Computed values

[PBEsol ΔSCF on HSE06 geometries] coherently strained Al0.25Ga0.75As on GaAs(001), mean line of the regular As atoms inside the Al0.25Ga0.75As in a stack (remark: one small model of the interface; the alloy is an ordered stand-in; includes this model's interface dipole): As 3d binding energy relative to gas-phase AsH3 (solid referenced to the GaAs valence band maximum, gas to the vacuum level) = -7.98 eV